At the r²SCAN level, CaScP [I4/mmm] shows a mean atoms-in-molecules (AIM) charge on Ca of 1.35 e, a mean atoms-in-molecules (AIM) charge on Sc of 0.83 e and a mean atoms-in-molecules (AIM) charge on P of -2.18 e.
At the r²SCAN level, V₅MoCr₆ [Cmmm] shows a mean atoms-in-molecules (AIM) charge on V of 0.50 e, a mean atoms-in-molecules (AIM) charge on Mo of -0.56 e and a mean atoms-in-molecules (AIM) charge on Cr of -0.32 e.
At the r²SCAN level, Hf₁₂Al₃Sn [P4/mmm] shows a mean atoms-in-molecules (AIM) charge on Hf of 0.36 e, a mean atoms-in-molecules (AIM) charge on Al of -0.94 e and a mean atoms-in-molecules (AIM) charge on Sn of -1.52 e.
According to r2SCAN+rVV10, C₂₆H₂₀N₂S₆ [P1̄] has a mean atoms-in-molecules (AIM) charge on C of 0.00 e, a mean atoms-in-molecules (AIM) charge on H of 0.05 e, a mean atoms-in-molecules (AIM) charge on N of -1.28 e and a mean atoms-in-molecules (AIM) charge on S of 0.27 e.